Q: What does r²SCAN+D3(BJ) give for Na2YScSe3S (Pm) (remark: doubtful: it includes the strain energy of another functional's geometry)?
A: The enthalpy of mixing ΔH_mix from the P2/m end members Na2YScSe4 and Na2YScS4 is 2.135 meV per atom.